Simulation summary

[RPBE//r2SCAN+rVV10] α-cristobalite SiO2(101) with 4.9 F per nm², etch step (*O)SiF3 + HF(g) + H2O(g) → *OH + H2O(g) + SiF4(g) (HF breaking the last Si-O back bond, with H2O as the proton's relay; once the site has reacted with 2 HF), 1.63 nm² cell (remark: not checked against measurements): simultaneous adsorption energy of both reactant molecules (below zero when bound) = -0.27 eV, overall reaction energy (isolated reactants to isolated products) = -0.53 eV, ΔE_rxn from isolated reactants to adsorbed products (before desorption) = -0.55 eV, ΔE_des for removal of both gas-phase products = 0.02 eV